Simulation summary

vdW-DF-cx gives TaNbAs2Se2 in C2/c a DOS within ~0.4 eV of E_F of 0.624 states/eV per atom.
DFT (r2SCAN) gives Pt substituting for Ag in Y2RuAgC in P4/mmm (1 in 6) a DOS within ~0.4 eV of E_F of 0.460 states/eV per atom.
DFT (r2SCAN) gives tetragonal MgNiP(100) in P4/nmm (5.6 Å film) an average distance from each atom to its closest neighbor of 2.381 Å, a slab thickness between the outermost nuclei of 4.009 Å and a closest atom–atom distance of 2.222 Å.
hybrid DFT (HSE06) gives Ru2CoNiAl4 in P4/mmm a DOS within ~0.4 eV of E_F of 0.181 states/eV per atom.
HSEsol gives substitutional Ag on the Cd site in tetragonal ordered Mg₀.₅Cd₀.₂₅Zn₀.₂₅O in I-42m (1 in 8) a calculated width of the largest electronic gap close to E_F of 1.601 eV, a net spin magnetization integrated over the cell of 1 μB and a largest local magnetic moment (spin contribution) of 0.346 μB.
SevenNet-0 (machine-learned potential) predicts that neutral antisite Ga on the Hf sublattice in trigonal Hf₃Co₂Ga₄ in P3 (27-atom cell, from the pure elements) (remark: doubtful: it relaxed to a cell whose proportions differ from the given one's by over 8%) has an energy of formation of 0.99 eV.
hybrid DFT (HSE06) predicts that monoclinic ScWN₃(001) in P2₁/m (15.0 Å film) has an E_surf of 1.04 J m-2.
r2SCAN+D3(BJ) gives orthorhombic CaSn₂O₃ in Pnma a ΔE_f of -2.02 eV per atom.
hybrid DFT (HSE06) gives triclinic ordered MgPbTe₀.₅S₀.₅Se in P-1 a ρ_calc of 6.347 g/cm3, an average distance from each atom to its closest neighbor of 2.804 Å, a length of lattice vector a of 7.348 Å, a b lattice parameter of 8.202 Å, a lattice parameter c of 8.228 Å and an average distance from S to its 6 nearest neighbors of 2.932 Å.
r2SCAN+D3(BJ) predicts that substitutional Se on the Cl site (site 2 of 4) in rhombohedral silver(I) chloride in R3m (1 in 16) (remark: doubtful: the moment doesn't fit the electron count, so bands are partly filled on this k-mesh) has a net spin magnetization integrated over the cell of 0.778 μB and a largest local magnetic moment (spin contribution) of 0.242 μB.
DFT-LDA gives tetragonal Ir₈In(100) in I4/mmm (8.2 Å film) (remark: doubtful: it includes the strain energy of another functional's geometry) an E_surf of 3.58 J m-2.
hybrid DFT (HSE06) gives orthorhombic Sr₂Cu₃O₅(100) in Cmmm (5.8 Å film) a work function of 3.94 eV.